Computed values

[PBE] Bi2InSbTe6, sheet, +2% biaxial strain in its plane: energy relative to the unstrained structure = 4.790 meV/atom, mean in-plane stress (σxx + σyy)/2 (negative in compression) = 1.220 N/m
[PBE] GeSSe (Cc), -2% uniaxial strain along [001]: energy relative to the unstrained structure = 1.398 meV/atom, uniaxial normal stress (compression negative) = -0.716 GPa
[MACE-MPA-0 (machine-learned potential)] AgCrSeTe (R3m), (0001) biaxial strain, ε∥ = +3%, ε⊥ = 0: energy relative to the unstrained structure = 14.29 meV/atom, direction-averaged in-plane stress σip (positive for tension) = 2.520 GPa
[PET-OMAD-S+D3(BJ) (machine-learned potential)] GeO6Si2 (C222), (001)-plane biaxial strain: +2%: energy relative to the unstrained structure = 3.927 meV/atom, direction-averaged in-plane stress σip (positive for tension) = 2.163 GPa